crystal	space group	case	functional	remark	result
HfO$_{2}$($\bar{1}$11) (monoclinic, hydroxylated, 2.3 terminal OH nm⁻² + 2.3 bridging OH nm⁻²)	-	surface Hf atom (bonded to 6 O, and to Cl of the adsorbate; 1.7 Å below the adsorbate-free surface's top heavy atom) beside the adsorbed product of the step O-H* + O-HfCl3* → (O)2HfCl2* + HCl (earlier: HfCl4 binds at O-H and loses Cl as HCl), 0.76 nm⁻² coverage	r²SCAN on r²SCAN+rVV10 geometries	the product may have lower forms	Q$_{Bader}$ of Hf (ground state) 2.64 e; Bader charge of Hf with the core hole (hole charge included) 2.76 e
MoP	P-6m2	free-standing 3.08 nm thick (10-10) film, 22 atomic layers, unlike faces with the top one P-terminated, 300 K, current along [0001], by projection on atomic spheres	r²SCAN	-	fraction of the ballistic conductance carried by layer 19 from the top (P) 0.5 %; fraction of the ballistic conductance carried by layer 20 from the top (Mo) 5.0 %; fraction of the ballistic conductance carried by layer 21 from the top (P) 0.6 %; fraction of the ballistic conductance carried by layer 22 from the top (Mo) 10.9 %
O-transfer step from adsorbed CHCO to the Ir(111) surface, CHCO* → CHC* + O*	-	-	optB88-vdW//rev-vdW-DF2	the same calculation in rev-vdW-DF2 missed its lab check	activation energy from the adsorbed reactant 2.03 eV
N vacancy near the interface of Si$_{3}$N$_{4}$ on the polar faces of Al$_{0.25}$Ga$_{0.75}$N	-	0.8 Å into the Al0.25Ga0.75N from interface 2, the N face, (000-1), of Al0.25Ga0.75N against Si3N4, at a site bonded to 3 Ga + 1 Si, Fermi level at the VBM of Al0.25Ga0.75N, against N2 molecules	r²SCAN	one site in one model; not checked against measurements	defect formation energy in charge state +3 2.01 eV; defect formation energy in charge state +2 2.41 eV; defect formation energy in charge state +1 2.27 eV; defect formation energy in charge state 0 4.49 eV; defect formation energy in charge state -1 6.95 eV; defect formation energy in charge state -2 10.52 eV
low-density amorphous InGaZnO$_{4}$ (5.53 g/cm³)	-	Ga atom (bonded to 4 O at 1.84 to 1.89 Å), quenched structure 4, no defects	LAK on r²SCAN geometries	such values missed their lab check; a learned potential made the glass	⁷¹Ga QCC (C_Q) 14.6 MHz
anatase TiO$_{2}$ supercell of 8 formula units with 1 Ti replaced by Y and 1 H added interstitially	-	lowest in energy of the arrangements tried, cell shape and volume relaxed, space group P1, parent anatase cell axes with a ≤ b	LDA	the same calculation in PBEsol on the r2SCAN+rVV10 structure missed its lab check	ε$_{∞}$ along a 5.94; high-frequency relative permittivity ε$_{∞}$ in the b direction 6.31; high-frequency relative permittivity parallel to the c axis 5.67
gaseous Si(NMe2)3(NEtMe)	-	name: tris(dimethylamino)(ethylmethylamino)silane	ωB97X-D3(BJ)	-	zero-point energy correction 9.890 eV
ruthenium aluminide	Pm$\bar{3}$m, cubic	random distribution of interstitial carbon, defect-to-lattice-site ratio 11.8:100	PBEsol	-	electronic density of states at the Fermi energy, N(E$_{F}$) 0.33 states/(eV atom)
silicon carbide	F$\bar{4}$3m, cubic	N_Si at the ISF on the (111) plane, +1 charge state, referenced to the corresponding bulk site on the energetically favored side of the polar fault	r²SCAN (VASP)	not checked against measurements; uncertain by about 0.01 eV from the potential step across the fault	site energy at 0.3 Å from the fault center toward the cation face (hexagonal stacking) 0.141 eV; relative defect energy ΔE at a hexagonal (h) site 2.2 Å from the fault mid-plane towards the anion-polar face 0.278 eV; segregation energy in a cubic-stacked layer 2.8 Å from the fault centre towards the cation face 0.002 eV; site energy E$_{site}$ in cubic (ABC) stacking at a distance of 4.7 Å from the central plane of the fault in the anion-face direction 0.259 eV; site energy E$_{site}$ in cubic (ABC) stacking at a distance of 12.3 Å from the central plane of the fault in the anion-face direction 0.245 eV
initially bare Si(100), with buckled dimers (p(2×2)), after adsorbing 8.5 H per nm²	-	removal of one surface atom as SiH2(g), 1.18 nm² cell	HSE06//r²SCAN+rVV10	not checked against measurements; a rebuilt layer, which a real surface needn't reach; an upper bound	E$_{rem}$, lowest value among the sites found, any ligands sourced from the surface 4.62 eV
a free-standing (001) film of 6 cation layers cut from polar orthorhombic (Pca21) Hf0.5Zr0.5O2	-	polar axis c, Hf and Zr in alternate planes, at -1.5% biaxial strain, with 1 × (OH⁻ added on the positive face and H⁺ added on the negative face) per 26 Å² cell	r²SCAN+rVV10	not checked against measurements; sensitive to the arrangement of H; the k-mesh can miss a band edge	electron affinity of the P+ face measured from the bulk E$_{C}$ 2.19 eV; electron affinity from the bulk CBM at the negative polar surface 2.63 eV
gas-phase dissociative electron attachment e⁻ + InCl2(NMe2) → InCl2⁻ + NMe2	-	-	CCSD(T)//ωB97X-D3(BJ)	not checked against measurements	thermochemical onset at 0 K -0.87 eV
quartz (silica)	P3$_{2}$21, trigonal	(Sn$_{\mathrm{Si}}$–C$_{\mathrm{O}}$) defect complex, charge +1, spin 1/2, about C1 symmetry, nucleus: O with 2 Si at 1.62 Å, 3.04 Å from the atom with the most spin	r²SCAN on HSE06 geometries	this charge is never the stable one	¹⁷O C$_{Q}$ -5.91 MHz; spin-up minus spin-down electron count in the atom's Voronoi cell 0.006 electrons
P42/nmc tetragonal HfO$_{2}$ containing 6.25% aluminum and 6.25% phosphorus on the metal sites	-	no applied stress, one SQS realization with cell contents Hf$_{28}$Al$_{2}$P$_{2}$O$_{64}$	r²SCAN+rVV10	the tetragonal cell is distorted, and is tetragonal only on average	effective number of nearest neighbors of Al 4.9; mean bond length around Al 1.869 angstrom; effective number of nearest neighbors of Hf 6.5; mean bond length around Hf 2.122 angstrom; effective number of nearest neighbors of P 4.0; mean bond length around P 1.560 angstrom
SiI$_{2}$CH$_{3}$(ads) → CH$_{3}$(ads) + SiI$_{2}$(ads) on Cu(111)	-	-	r²SCAN+rVV10//rev-vdW-DF2	the same calculation in rev-vdW-DF2 missed its lab check; the barrier may be too low, as DFT didn't follow the whole path	activation energy from the adsorbed reactant 1.45 eV
an isolated pair of neutral In and La atoms	-	lowest electronic state found, relative to the separate atoms	scalar-relativistic CCSD(T)	not checked against measurements	interatomic potential energy U(r) at r = 0.45 Å 4969.4 eV; interatomic potential energy U(r) at r = 0.5 Å 3654.7 eV; interatomic potential energy U(r) at r = 0.6 Å 2022.1 eV; interatomic potential energy U(r) at r = 0.7 Å 1196.5 eV; interatomic potential energy U(r) at r = 0.8 Å 752.7 eV; interatomic potential energy U(r) at r = 0.9 Å 474.8 eV